At the RPBE//rev-vdW-DF2 level, scission of chemisorbed SiHCl₃ into adsorbed SiHCl₂ and adsorbed Cl on CsCl-type RuSi(110) with Ru/Si termination (remark: not checked against measurements) shows a reaction energy at infinite separation of the adsorbed species of -0.87 eV. According to RPBE//rev-vdW-DF2, the reaction of MoH* with H* forming Mo* and H₂* on Mo(110) (remark: this method puts whole depositions too far uphill) has a reaction energy at infinite separation of the adsorbed species of 0.79 eV. According to r2SCAN+rVV10, the reaction O-Zr(NMe2)3* → O-Zr(NMe2)(NMeCH2)* + HNMe2 (hydrogen transfer between ligands; following O-H* + Zr(NMe2)4 → O-Zr(NMe2)3* + HNMe2; the grafted Zr is bonded to two O of the surface) on monoclinic ZrO₂(-111) with a bridging hydroxyl coverage of 4.5 OH/nm² (A = 1.33 nm² per surface cell) (remark: not checked against measurements) has a reaction energy with products at infinite separation of 2.22 eV, a ΔE_r at the best site identified, products at infinite separation of 2.11 eV, an energy change of reaction up to the adsorbed products of 0.98 eV and a desorption energy E_des (gaseous product) of 1.24 eV. At the rev-vdW-DF2 level, the reaction Mo(N(CH3)2)2N* → Mo(N(CH3)2)N* + N(CH3)2* on Mo/N-terminated β-Mo2N(001) (remark: this method puts whole depositions too far uphill) shows a reaction energy at infinite separation of the adsorbed species of 0.68 eV. According to rev-vdW-DF2, the reaction Rh(cod)* → Rh(cyclo[CH2CH2CHCHCH2CHCHCH])* + H* on Rh(111) precovered with 4.0 N per nm² (1.01 nm² cell, cod: 1,5-cyclooctadiene) (remark: this method puts whole depositions too far uphill) has a reaction energy at infinite separation of the adsorbed species of 0.54 eV. According to ωB97M-V//r2SCAN+rVV10, the reaction N-H* + MoO2(acac)2 → N-MoO2(acac)* + Hacac (MoO2(acac)2 = bis(acetylacetonato)dioxomolybdenum) on amorphous Si₃N₄ film surface with NH₂ and NH site densities of 4.3 and 4.3 nm⁻², respectively (A = 2.33 nm² per cell) (remark: not checked against measurements; its edge-sharing tetrahedra may be unusually reactive; one patch of a glass that a learned potential made; the slab has a lower form) has a reaction energy to the adsorbed products, relative to the separated reactants of -0.88 eV, an overall reaction energy, separated reactants to separated products of -0.02 eV and a desorption energy E_des of the gas-phase product of 0.86 eV. At the r2SCAN+rVV10 level, the reaction [C4H10O3Si]H* + MoO2Cl2 → [C4H10O3Si]MoO2Cl* + HCl at a full inhibitor layer of butyltrihydroxysilane (bound by Si(nBu)(OH)3 + OH* → SiC4H11O3* + H2O; 3.6 per nm²), less one molecule per cell, on amorphous Al₂O₃ with 7.2 OH per 100 Å² of surface (A = 1.11 nm² per cell) (remark: not checked against measurements; one patch of a glass that a learned potential made; the reference layer relaxed to a lower form; the slab has a lower form) shows a reaction energy to the adsorbed products, relative to the separated reactants of -0.39 eV. According to rev-vdW-DF2//r2SCAN+rVV10, the reaction Hf(NMe2)4 → C8H23HfN4* + H* (by C-H scission; Hf(NMe2)4 = tetrakis(dimethylamido)hafnium) at a full inhibitor layer of ethanethiol (bound by EtSH → C2H5S* + ½ H2; 6.3 per nm²), less one molecule per cell, on Ru(0001) (clean surface) (A = 1.57 nm² per cell) (remark: not checked against measurements; a product has no bond to the surface, and might desorb) has a reaction energy to the adsorbed products, relative to the separated reactants of 0.68 eV.